Computed values

DFT-r2SCAN predicts that a Ga atom (bonded to 5 O at 1.83 to 2.29 Å) in amorphous Ga2O3 (a-Ga2O3) (quenched structure 7, no defects) (remark: such values missed their lab check; a learned potential made the glass) has a C_Q(⁷¹Ga) of 18.3 MHz and an EFG tensor asymmetry of 0.49.
LAK on r²SCAN geometries predicts that a Ga atom (bonded to 4 O; 3.11 Å from the defect) at interstitial H (charge -1; as a hydroxyl; nearest metals Ga at 2.4 Å, Zn at 2.5 Å, Zn at 3.1 Å, Ga at 3.1 Å and Zn at 3.2 Å) in amorphous Ga-Zn-O with Ga:Zn = 2:1 (remark: such values missed their lab check; a learned potential made the glass; it may ionize in a larger cell; metals trap two of the electrons; the sign means little, as η is near 1) has a C_Q(⁷¹Ga) of -20.5 MHz.
DFT-r2SCAN gives a Ga atom (bonded to 4 O; 2.26 Å from the defect) at interstitial H (charge -1; as a hydroxyl; nearest metals Ga at 2.3 Å, Ga at 2.5 Å, Ga at 2.6 Å, Zn at 2.7 Å and Ga at 2.9 Å) in amorphous Ga-Zn-O with Ga:Zn = 5:1 (remark: such values missed their lab check; a learned potential made the glass; metals trap two of the electrons) a C_Q(⁷¹Ga) of 9.8 MHz and an EFG tensor asymmetry of 0.34.
DFT-r2SCAN gives a Ga atom (bonded to 5 O at 1.83 to 2.18 Å) in amorphous In-Ga-O with In:Ga = 1:5 (quenched structure 3, no defects) (remark: such values missed their lab check; a learned potential made the glass) a C_Q(⁷¹Ga) of -19.9 MHz and an EFG tensor asymmetry of 0.42.
HSE06 on r²SCAN geometries predicts that a Ga atom (bonded to 4 O; 3.03 Å from the defect) at an O vacancy (charge +2; the missing O was bonded to 2 Ga and 1 Zn; nearest metals Ga at 2.1 Å, Ga at 2.4 Å, Ga at 2.8 Å, Ga at 3.0 Å and Zn at 3.2 Å) in a-InGaZnO (In:Ga:Zn = 1:4:1) (remark: such values missed their lab check; a learned potential made the glass) has a C_Q(⁷¹Ga) of -33.9 MHz.
DFT-r2SCAN gives a Ga atom (bonded to 4 O; 3.37 Å from the defect) at interstitial H (charge -1; as H on metal; nearest metals Ga at 1.5 Å, Ga at 2.8 Å, Ga at 3.0 Å, Ga at 3.3 Å and In at 3.4 Å) in amorphous In-Ga-O with In:Ga = 1:2 (remark: such values missed their lab check; a learned potential made the glass; usually not the lowest form at this charge; the sign means little, as η is near 1) a C_Q(⁷¹Ga) of 15.7 MHz and an EFG tensor asymmetry of 0.92.
DFT-r2SCAN predicts that a Ga atom (bonded to 5 O; 3.95 Å from the defect) at interstitial H (charge -1; as a hydroxyl; nearest metals Zn at 2.4 Å, Ga at 2.5 Å, Ga at 2.6 Å, Zn at 2.7 Å and Ga at 3.0 Å) in amorphous Ga-Zn-O with Ga:Zn = 1:1 (remark: such values missed their lab check; a learned potential made the glass; metals trap two of the electrons; includes a lasting rearrangement of the glass) has a C_Q(⁷¹Ga) of -17.2 MHz and an EFG tensor asymmetry of 0.73.